We ran r2SCAN + transition-state theory with r2SCAN vibrations on PdSi (Pnma) (0.2 at.% Si-rich) (remark: this method missed its lab check on diffusion in compounds; a lower path may exist) and found that its E_a(Pd, ∥ c, 300 °C) for net transport, non-tracer is 2.22 eV, its log10 of the mass-transport (non-tracer) diffusion coefficient of Pd along the c axis in cm²/s at 100 °C is -32.6, its log10 of the mass-transport (non-tracer) diffusion coefficient of Pd along the c axis in cm²/s at 300 °C is -22.6, its log10 of the mass-transport (non-tracer) diffusion coefficient of Pd along the c axis in cm²/s at 400 °C is -19.6, its Arrhenius pre-exponential term for net Pd transport diffusivity along [001], not tracer diffusivity is 0.001 cm²/s and its V_a of D_Pd parallel to the c-axis (net-transport diffusivity, not tracer) is 0.75 atomic volumes.